{"formula": "wurtzite GaN doped with 33.3% Sc on the cation sites, with the dopants aligned in continuous columns along the c axis", "case": "supercell of Ga₃₂Sc₁₆N₄₈, σij = 0 for all components", "xc": "hybrid DFT (HSE06)", "remark": "not checked against measurements", "kt² [%]": 7.7}
{"formula": "Si₀.₅Ge₀.₅(100)-(2×1), with one H on each dimer atom", "case": "etch step (*Ge)2(*GeH)SiF + HF(g) → (*Ge)2SiF2 + *GeH2 (HF breaking the Si-Ge dimer bond), four-coordinate silicon site, initial bond distances 1.61 Å to fluorine and 2.38, 2.39 and 2.45 Å to germanium, 1.22 nm² cell", "xc": "r²SCAN+rVV10", "remark": "one random arrangement of the alloy", "ZPE correction to the activation energy from the adsorbed state [eV]": -0.08, "ΔZPE‡ (separated reactants → TS) [eV]": -0.02, "change in zero-point energy on adsorption, before reaction [eV]": 0.07, "zero-point correction to ΔEr, infinitely separated reactants to product [eV]": 0.03}
{"formula": "In-doped Si₃Ge (P-4m2, 6.25% of Ge sites substituted, 7.5×10²⁰ cm⁻³)", "case": "atomically ordered alloy, neutral dopants on a regular lattice, r2SCAN cell of the dopant-free crystal, SOC off", "xc": "DFT (r2SCAN)", "remark": "not checked against measurements", "energy of the conduction valley at 0.33 of the way from Γ to Z relative to the band edge (undoped host) [eV]": 0.189, "change on doping in the energy of the conduction valley at 0.33 of the way from Γ to Z relative to the band edge [eV]": -0.008}
{"formula": "wurtzite GaN alloyed with Y at 16.7% of the cation sites", "case": "(0001) layer biaxially strained by -2%, one Ga₄₀Y₈N₄₈ quasirandom cell, no configurational averaging", "xc": "r²SCAN+rVV10", "density [g/cm3]": 6.036, "ω_eff,⊥ of the polar phonons (⊥ c) [1/cm]": 534, "effective polar phonon frequency parallel to c [1/cm]": 491}
{"formula": "SiO₂-covered Si(001) (model #3)", "case": "O atom (bonded to 2 Si at 1.63 to 1.65 Å with an angle of 133°; 3.0 Å from the defect's centre; 1.4 Å into the amorphous SiO2 from the interface) at a Si dangling bond (backed by three Si, a centre of the Pb family) with P in place of the Si (charge 0; 0.8 Å into the Si from the interface) in a stack", "xc": "r²SCAN ΔSCF on HSE06 geometries", "remark": "atoms' shifts narrowly missed their lab check; one small model of the interface", "O 1s core-level shift with respect to the mean binding energy in the interior of a-SiO₂ without the defect [eV]": -0.79}
{"formula": "NiSi", "sg": "Pnma", "case": "Fe on Si's site", "xc": "RPBE on r²SCAN geometries", "remark": "not checked against measurements", "Fe impurity formation energy, referenced to bulk Fe and bulk Si [eV]": 1.55}
{"formula": "gaseous TaMe5⁻", "case": "doublet, anion of: pentamethyltantalum", "xc": "ωB97X-D3(BJ)", "vibrational zero-point energy [eV]": 4.667}
{"formula": "amorphous 4:2:3 indium-gallium-zinc oxide", "case": "O atom (of those within 4 Å) whose 1s level changes most at an O vacancy holding one H (charge +1)", "xc": "r²SCAN ΔSCF", "remark": "not checked against measurements; a learned potential made the glass; without the cell's charged background, about 0.2 eV higher per unit of positive charge; some sites include a lasting rearrangement of the glass", "mean shift in O 1s core-electron binding energy (ΔCEBE) across 18 sites, measured from the oxygen average in the defect-free film [eV]": 0.19, "minimum ΔEB(O 1s) over 18 sites, referenced to the mean for O in the defect-free film [eV]": -0.36, "O 1s binding energy minus its mean over O atoms in the defect-free film, highest of 18 sites [eV]": 0.74}